DFT results

## surface reaction H2O_ads → OH_ads + H_ads on single-crystal Ru(0001)
rev-vdW-DF2 results
remark: this method missed its lab check
activation barrier from the adsorbed reactant: 0.81 eV
energy of the transition state relative to the gas-phase reactant: 0.20 eV

## the reaction Si3H8* + Cl* → SiH3SiH2SiH2* + HCl* on Si-terminated C49-TiSi2(021) (axes a < c < b)
rev-vdW-DF2 results
Si-H distance in the transition state (breaking bond): 1.89 Å
H-Cl distance in the transition state (forming bond): 1.51 Å
magnitude of the transition state's imaginary frequency (rigid slab): 413 cm-1
net Bader charge on the adsorbate in the transition state: -0.31 e
zero-point correction to the forward barrier: -0.07 eV

## aqueous cleavage of the Sn-O bond of Sn(OH)3-OGa(OH)2(H2O) (a cluster model of an oxide of In, Ga, Zn or Sn, such as IGZO or ITO) by H2O2 (keeping its O-O bond), 3 added explicit waters, c(etchant) = 1 mol/L, via initial addition of the new group to the metal
r2SCAN-D4/SMD//B3LYP-D4 results
remark: this method missed its lab check; includes the metal's uptake of water; the metal may hold too few waters; forms with a further bridge, which can be much lower, were left out
Gibbs energy of the third intermediate relative to the separated reactants (with the bond whole and a new group other than water on the metal, 25 °C): -37.0 kJ/mol
Gibbs energy of the fourth transition state relative to the separated reactants (Sn-O breaks, 25 °C): -34.7 kJ/mol
Gibbs energy of the product complex relative to the separated reactants (25 °C): -40.6 kJ/mol

## amorphous multicomponent oxide with In, Ga and Zn cations in a mole ratio of 2:1:1, O atom (bonded to 1 In, 1 Ga and 1 Zn; 3.48 Å from the defect) at interstitial H (charge +1; as a hydroxyl; nearest metals Zn at 2.5 Å, In at 2.7 Å, In at 2.8 Å, In at 3.2 Å and In at 3.2 Å)
LAK on r2SCAN geometries results
remark: such values missed their lab check; a learned potential made the glass
quadrupole coupling C_Q of ¹⁷O: 5.19 MHz

## gaseous Ru(guan)3, guan: N,N'-diisopropyl-2-dimethylamidoguanidinato
PBE0-D3(BJ) results
dipole moment: 0.14 D
HOMO energy: -4.57 eV
calculated HOMO-LUMO gap: 3.25 eV
zero-point energy: 2290.1 kJ/mol
standard entropy at 298 K: 1073 J/(mol K)
harmonic wavenumber of the strongest infrared band: 1566 cm-1

## Rh (space group Fm-3m), randomly distributed substitutional Al on Rh sites, defect-to-lattice-site ratio 2.9:100
DFT-PBEsol results
shortest distance from Al to the nearest Al: 2.80 Å
shortest distance from Al to the nearest Rh: 2.61 Å
shortest distance from Rh to the nearest Rh: 2.63 Å

## Si0.25Ge0.75(001) slab with 2×1 reconstruction and H passivation of the remaining surface sites, band of the umbrella of GeH3 bonded to Si (2 modes per cell) at the reacting site after the step Ge2H6(g) → GeH3* + GeH3* (at the two atoms of one dimer (bare Si and bare Si)), lateral cell size 2.5 nm²
r2SCAN+rVV10 results
remark: the product may have lower forms
harmonic wavenumber of the band's lowest mode: 765 cm-1
harmonic wavenumber of the band's highest mode: 780 cm-1
harmonic wavenumber (as seen by a field normal to the surface): 780 cm-1
harmonic wavenumber (as seen by a field parallel to the surface): 765 cm-1

## otherwise adsorbate-free GaN(10-10) surface, reaction C2H5* → H* + C2H4(g) (β-hydride elimination; the group's β H atom goes to a surface Ga atom that is two bonds from its site) at two bonded surface atoms (Ga-C2H5 and N-H), 1.32 nm² slab cell
r2SCAN+rVV10 results
length of the new H-Ga bond in the product: 1.55 Å

## a-HfO2 with a surface OH coverage of 6.7 per nm², reaction Ru(dmbd)(CO)3 → Ru(dmbd)(CO)2* + CO (Ru(dmbd)(CO)3 = tricarbonyl(2,3-dimethylbutadiene)ruthenium), supercell area 1.19 nm², p_gas = 10 Pa
transition-state theory on rev-vdW-DF2//r2SCAN+rVV10 results
remark: this method missed its lab check on sticking probabilities; one patch of a glass that a learned potential made; other bonds change too; the saddle may be that of another motion
log10 of the net rate per site in s⁻¹, ignoring competing reactions (150 °C): -12.9
log10 of the net rate per site in s⁻¹, ignoring competing reactions (250 °C): -10.7
log10 of the net rate per site in s⁻¹, ignoring competing reactions (350 °C): -9.2
log10 of the net rate per site in s⁻¹, ignoring competing reactions (450 °C): -8.0

## an O vacancy near the interface of amorphous Al2O3 on bixbyite In2O3(001), 2.4 Å into the bixbyite In2O3 from interface 1, total charge 0, reaction: the O vacancy + H2 → 2 H on its cations
RPBE results
remark: one path at one site in one model; not checked against measurements
energy of the initial state relative to the neutral site alone and H2 in the gas: 2.15 eV
energy of the transition state relative to the neutral site alone and H2 in the gas: 2.63 eV

## adsorbed H2S on an unsupported WS2 monolayer, molecular adsorbate, areal density 0.72 nm⁻²
r2SCAN+rVV10 results
remark: not checked against measurements
adsorption energy (negative if bound): -0.16 eV

## Mo(110) surface, no adsorbates or surface termination groups, reaction TiCl2* → TiCl* + Cl* (further dissociation; following TiCl4 → TiCl3* + Cl* and then TiCl3* → TiCl2* + Cl*; the grafted Ti is bonded to four Mo of the surface), 1.12 nm² slab cell
rev-vdW-DF2//r2SCAN+rVV10 results
remark: not checked against measurements; the initial surface has a lower form
reaction energy: 0.06 eV
reaction energy (to the product, at the best site found): -0.01 eV

## gas-phase reaction Al(CH3CH(CH2)CH3)2F → Al(CH3CH(CH2)CH3)2 + F
CCSD(T)//PBE0-D3(BJ) results
remark: not checked against measurements
reaction enthalpy at 298 K: 670.8 kJ/mol

## NH3-mediated Mo–O bond hydrolysis in MoO2(OH)–OMoO2OH (MoO3 cluster model) in water, hydrolytic pathway, 1 M etchant, 3 added explicit waters
ωB97M-V/C-PCM//B3LYP-D4 results
remark: this method missed its lab check; the metal has fewer neighbors than in many solids, so may react far more easily than its film; the metal may hold too few waters; ωB97M-V's barriers on metals are below measured ones; forms with a further bridge, which can be much lower, were left out
Gibbs energy barrier at 25 °C (largest rise from the reactants or any minimum reached first): 29.1 kJ/mol
log10 of the Eyring rate per bond in s⁻¹ (25 °C, 1 mol/L of etchant): 7.7

## a-Si3N4 slab terminated by NH2 (4.3 nm⁻²) and NH (4.3 nm⁻²), inhibitor layer of octylphosphonic acid (bound by OctPO3H2 + NH2* → PC8H18O3* + NH3), lateral cell area: 1.16 nm²
r2SCAN+rVV10 results
remark: this method missed its lab check on layers' densities and losses; one patch of a glass that a learned potential made; the slab has a lower form
reaction energy per added molecule (from 0 to 0.9 per nm²): -1.85 eV
reaction energy per added molecule (from 0.9 to 1.7 per nm²): -2.33 eV
reaction energy per added molecule (from 1.7 to 2.6 per nm²): -1.66 eV
reaction energy per added molecule (from 2.6 to 3.4 per nm²): -1.05 eV
reaction energy per added molecule (from 3.4 to 4.3 per nm²): -1.69 eV

## dimer-reconstructed Si(100)-(2×1) surface with each dimer atom capped by one I, etch step (*Si)2(*SiI)SiI + I(g) → (*Si)2SiI2 + *SiI• (I• breaking the Si-Si dimer bond), lateral cell area of 1.18 nm²
HSE06-D3(BJ)//r2SCAN+rVV10 results
remark: this method missed its lab check on barriers; a higher saddle may lie on the way; a ligand bridges two atoms, which the equation doesn't show; includes the strain of a crowded layer; its electronic state is in doubt; semilocal DFT tends to lower or remove radicals' barriers; the saddle may be that of another motion
reverse barrier: -0.03 eV